Simulation summary

We ran HISS on HfZr2Cu [#123] and found that its density of states within about 0.2 eV of the Fermi energy is 0.560 states/eV per atom and its mean Fermi speed is 3.227 10⁵ m/s.